Computed values

Pt5PdCu6 [P2/m], (001) surface, 13.0 Å film
functional: HSE12s
density of states within about 0.2 eV of the Fermi energy: 0.348 states/eV per atom

Pt$_{6}$Ba$_{2}$BGe [R$\bar{3}$m, No. 166], S$_{\mathrm{B}}$, 1 in 4
functional: HSE
energy of substitution: 0.39 eV